Computed values

La9Al5S21 (space group R3, no. 146) by r²SCAN → shear modulus 29 GPa, Young's modulus 75 GPa
Li3Cd (space group Pm-3m, no. 221) by r²SCAN → calculated band gap 0.00 eV
RbTlIn2TeSe3 (space group C2) by r2SCAN+rVV10 → density 6.07 g/cm³, energy above competing phases 17 meV/atom, cohesive energy 3.21 eV/atom
KBC5 (space group Pmm2, no. 25) by HSE06 → calculated least direct gap 0.32 eV, density 2.05 g/cm³, energy above competing phases -3 meV/atom
Mg4ZnS5 (space group R3m) by HSE06 → calculated band gap 3.90 eV
DyTaON2 (space group Pna21, no. 33) by HSE06 (remark: 4f levels left out) → calculated least direct gap 2.55 eV
SrClF3 (space group P-6m2) by PBE0 → volume 19.3 Å³/atom
Zr2Al (space group Cmmm, no. 65) by r²SCAN → formation energy -0.36 eV/atom
ZnSnN2 (space group Pmc21) by r2SCAN+rVV10 → formation energy -0.15 eV/atom
MnNiZn (space group Cmcm, no. 63) by r²SCAN → bulk modulus 135 GPa
K3NaSn4O6 (space group R3) by r2SCAN+rVV10 → bulk modulus 28 GPa
Li5AsO5 (space group C2/m) by r²SCAN → density 3.32 g/cm³, energy above competing phases 102 meV/atom, cohesive energy 4.23 eV/atom
AgGeSbSe3 (space group Cc, no. 9) by r²SCAN → volume 25.7 Å³/atom
HfSnO4 (space group P21/c, no. 14) by DD-RSH-CAM with spin-orbit coupling → calculated excess of the least direct gap over the band gap by DD-RSH-CAM 0.04 eV
LaScSiO (space group P4/nmm, no. 129) by r²SCAN → shear modulus 31 GPa, Young's modulus 81 GPa
HfIr3B (space group Pm-3m, no. 221) by r²SCAN → formation energy -0.63 eV/atom
Na2YScS4 (space group R-3m, no. 166) by HSE06 → calculated least direct gap 3.71 eV
CaSnTe2 (space group R-3m) by r²SCAN → net magnetic moment 0.00 μB/atom
claudetite (arsenic(III) oxide) (space group P21/c, no. 14) by DD-RSH-CAM with spin-orbit coupling → calculated band gap 6.26 eV; vs measured: band gap 4.0 eV (monoclinic)
K3CuO2 (space group Ibam, no. 72) by r2SCAN+U → net magnetic moment 0.00 μB/atom
GeV2O4 (space group Fd-3m, no. 227), temperature: 300 by Boltzmann equation in r2SCAN+U → mean width of the phonons, as a share of their frequency, at 300 K by the Boltzmann equation in r2SCAN+U 0.54 %, share of the lattice thermal conductivity that is tunnelling between modes at 300 K by the Boltzmann equation in r2SCAN+U 1.36 %
SmNiGe3 (space group Cmmm, no. 65) by phonons alone in r2SCAN, at 300 K → mean free path of electrons at 300 K in r2SCAN 8.0 nm
SrBeI4 (space group I41/amd) by r2SCAN+rVV10 → calculated band gap 4.15 eV
τ-boride Ti3Ni20B6 by r²SCAN → Fermi velocity 1.73 10⁵ m/s